## CHC adlayer on the Ru(0001) surface, 1.02 nm² cell
rev-vdW-DF2 results
work function at a coverage of 1.0 per nm²: 5.11 eV
average Bader charge per adsorbate at a coverage of 1.0 nm⁻²: -0.78 e
work function at a coverage of 2.9 per nm²: 4.76 eV
average Bader charge per adsorbate at a coverage of 2.9 nm⁻²: -0.77 e
work function at a coverage of 3.9 per nm²: 4.57 eV
average Bader charge per adsorbate at a coverage of 3.9 nm⁻²: -0.77 e

## bare (110) face of tungsten, inhibitor layer of trimethoxy(phenyl)silane (bound by SiPh(OMe)3 → SiC9H13O3* + ½ H2), 1.48 nm² cell, 0.7 molecules per nm²
r²SCAN+rVV10 results
work function: 3.57 eV

## Ti adlayer on the Si-terminated C54 TiSi₂(111) surface, 1.36 nm² cell
rev-vdW-DF2 results
remark: lies above a mixture of thinner and denser layers in rev-vdW-DF2; the program warned about an electronic state
work function at a coverage of 4.4 per nm²: 3.59 eV
average Bader charge per adsorbate at a coverage of 4.4 nm⁻²: 0.93 e

## TaN (No. 187), free-standing [0001] NW (diameter 0.62 nm), 8 atoms per repeat, as Ta4N4
r2SCAN results
remark: this method missed its lab check on elements' work functions; partly reconstructed from the ideal cut; magnetic here, unlike the bulk, perhaps spuriously
work function: 3.67 eV

## Al₃Sc (No. 221), free-standing [111] NW (diameter 0.93 nm), 28 atoms per repeat, as Al21Sc7
RPBE on rescaled r²SCAN geometries results
remark: this method missed its lab check on elements' work functions; run without spin, though it may be magnetic
work function: 3.67 eV

## TiN(111), with a full layer of O in the places of the next N, after adsorbing 19.4 Cl per nm², 0.93 nm² cell
r²SCAN+rVV10 results
remark: a rebuilt layer, which a real surface needn't reach
work function: 6.45 eV
work-function difference, modified minus unmodified surface: 0.81 eV

## an adlayer of atomic Cl on Mo(321), 1.11 nm² cell
rev-vdW-DF2 results
remark: the surface itself rearranges; a forced packing, past saturation
work function at a coverage of 14.4 per nm²: 5.97 eV
average Bader charge per adsorbate at a coverage of 14.4 nm⁻²: -0.49 e

## one Al atom on free-standing monolayer 1H-TaS2 with one Ta vacancy, where it lands, in a periodic sheet of 47 atoms
rev-vdW-DF2 results
work function of the face carrying the atom: 6.04 eV

## an adlayer of NO on Al-terminated θ-CuAl2(001), 1.46 nm² cell
rev-vdW-DF2 results
remark: the surface itself rearranges; lies above a mixture of thinner and denser layers in rev-vdW-DF2
work function at a coverage of 4.1 per nm²: 4.88 eV
average Bader charge per adsorbate at a coverage of 4.1 nm⁻²: -2.49 e

## Ir (No. 225), isolated 1.09 nm thick (110) slab, 8 atomic layers, with 9.5 O atoms/nm² adsorbed in an ordered layer on the top face
PBEsol on rescaled r²SCAN geometries results
remark: this method missed its lab check on elements' work functions
electron work function W, mean of the top and bottom sides: 6.00 eV

## layer of atomically adsorbed fluorine on the (110) face of tetragonal MoSi₂ terminated by molybdenum and silicon, 1.25 nm² cell
rev-vdW-DF2 results
remark: the surface itself rearranges; at best metastable in rev-vdW-DF2
work function at a coverage of 11.2 per nm²: 6.83 eV
average Bader charge per adsorbate at a coverage of 11.2 nm⁻²: -0.77 e
work function at a coverage of 13.6 per nm²: 6.29 eV
average Bader charge per adsorbate at a coverage of 13.6 nm⁻²: -0.80 e

## pseudomorphic Ni on bare TiN(111), ending in Ti, 1 monolayer
r²SCAN+rVV10 results
remark: the slab's magnetism may be an artefact
work function: 3.96 eV
shortest bond from the contact layer to a substrate Ti atom: 2.48 angstrom
first-layer Bader charge per atom: -0.65 e
layer-resolved Hirshfeld spin moment per atom of the top layer, absolute value: 0.50 μB
top-layer d-band center, εd − EF: -1.50 eV

## CH₃ adlayer on Si-terminated Mo₅Si₃(110), 1.01 nm² cell
rev-vdW-DF2 results
work function at a coverage of 1.0 per nm²: 4.71 eV
average Bader charge per adsorbate at a coverage of 1.0 nm⁻²: -0.40 e
work function at a coverage of 3.0 per nm²: 4.29 eV
average Bader charge per adsorbate at a coverage of 3.0 nm⁻²: -0.55 e
work function at a coverage of 6.0 per nm²: 3.98 eV
average Bader charge per adsorbate at a coverage of 6.0 nm⁻²: -0.53 e

## Ag (No. 225), isolated 2.37 nm thick (111) slab, 10 atomic layers
PBEsol on rescaled r²SCAN geometries results
remark: this method missed its lab check on elements' work functions
work function: 4.55 eV

## Cu(110) + 22.3 O/nm² (adsorbed on the bare surface), 0.72 nm² cell
rev-vdW-DF2//r²SCAN+rVV10 results
remark: a rebuilt layer, which a real surface needn't reach; r2SCAN+rVV10 missed its lab check on level shifts; r2SCAN+rVV10's magnetism here may be an artefact
work function: 5.56 eV
work-function difference, modified minus unmodified surface: 0.83 eV

## RhSi (No. 198), free-standing [100] NW (diameter 0.84 nm), 20 atoms per repeat, as Rh10Si10
RPBE on rescaled r²SCAN geometries results
remark: this method missed its lab check on elements' work functions
work function: 4.54 eV